Within r²SCAN, monoclinic NiCo2RuSi8 [C2/m, no. 12] is found to have a volume per atom of 13.2 Å^3/atom.

Within HSE06+D3(BJ)-ATM, rhombohedral TiSiC2 [R3m, no. 160] is found to have a calculated E_gap of 2.09 eV.

Within GLLB-SC, tetragonal SnF2 [P4_12_12, no. 92] (initial structure: P41212) is found to have a calculated smallest direct gap of 5.941 eV.

Within MACE-MPA-0+D3(BJ) (machine-learned potential), 1T-HfSe2 [P-3m1, no. 164] (-1.5% (0001) biaxial strain) (remark: without LO-TO splitting) is found to have a highest Γ-point phonon frequency of 220 1/cm.